DFT results

TiAl (space group P4/mmm), randomly placed interstitial C atoms, 5.9 defects per 100 lattice sites, static lattice, directionally averaged; LDA + Kubo-Greenwood on PBEsol geometries (remark: not checked against measurements); residual resistivity 43.6 μΩ cm; residual resistivity per defect concentration 7.4 μΩ cm per % of sites
HfN (space group Fm-3m), randomly placed F atoms on N sites, N-site fraction 24%, overall site fraction 12.0/100, no phonons, direction-averaged; PBEsol + Kubo-Greenwood (remark: the lattice partly rebuilt itself on relaxing; a cell changed shape, which a film might not allow); residual resistivity 157 μΩ cm; residual resistivity per defect concentration 13 μΩ cm per % of sites
amorphous Ru45Al30N25 (a-Ru45Al30N25), prepared by melt quenching, static atoms; LDA + Kubo-Greenwood on PBEsol geometries (remark: the same calculation in r2SCAN missed its lab check on glasses; its elements have begun to separate, so it may depend on the cell's size; not fully relaxed; a learned potential made the glass); residual resistivity 243 μΩ cm
W (space group Im-3m), randomly placed Br atoms on W sites, 3.0 per 100 lattice sites, atoms at rest, averaged over directions; PBEsol + Kubo-Greenwood (remark: spin-orbit coupling, which is left out, would probably raise it); residual resistivity 33.1 μΩ cm; residual resistivity per defect concentration 11 μΩ cm per % of sites
amorphous Ti48Si12O40 (a-Ti48Si12O40), prepared by melt quenching, static atoms; LDA + Kubo-Greenwood on PBEsol geometries (remark: the same calculation in r2SCAN missed its lab check on glasses; the true value may be far higher, owing to localization; a learned potential made the glass); residual resistivity 297 μΩ cm
Ir (space group Fm-3m), randomly placed Mg atoms on Ir sites, 12.0 defects per 100 lattice sites, static lattice, directionally averaged; LDA + Kubo-Greenwood on PBEsol geometries (remark: spin-orbit coupling, which is left out, would probably raise it); residual resistivity 52.6 μΩ cm; residual resistivity per defect concentration 4.4 μΩ cm per % of sites
Ta (space group Im-3m), randomly placed Br atoms on Ta sites, 6.0 per 100 lattice sites, atoms at rest, averaged over directions; r²SCAN + Kubo-Greenwood on PBEsol geometries; residual resistivity 46.6 μΩ cm; residual resistivity per defect concentration 7.8 μΩ cm per % of sites
Rh (space group Fm-3m), randomly placed W atoms on Rh sites, 5.8 defects per 100 lattice sites, static lattice, directionally averaged; PBEsol + Kubo-Greenwood; residual resistivity 13.6 μΩ cm; residual resistivity per defect concentration 2.4 μΩ cm per % of sites